DFT results

r2SCAN+rVV10 predicts that AuVO4 [Cc] has a single-layer electron affinity of 5.81 eV, a layer thickness between outermost atomic planes of 3.83 Å, a layer-to-layer distance in the crystal of 5.31 Å and a shortest interatomic distance between layers of 2.72 Å.